First-principles data

Calculations on the reaction B-N + HBr → B-Br + H-N of one molecule with one B-N bond in amorphous SiBCN with 8 at.% H (Si28B24N54C8H10 model) (at one 1.44 Å bond picked as typical, with the attacked B bonded to 2 N and 1 C, and the leaving N to 2 B and 1 Si at angles of 98° and 129° to the bond, in the product) with r²SCAN+rVV10 (remark: the glass is a bond-switching model; the attacked bond doesn't fully break) yield an internuclear distance r between the attacked boron and the leaving nitrogen of 1.60 Å, a separation between the B under attack and the incoming molecule's Br of 2.01 Å, a Br(molecule)–H(transferred) distance of 2.65 Å and a distance of the transferred hydrogen atom from the leaving nitrogen atom of 1.03 Å.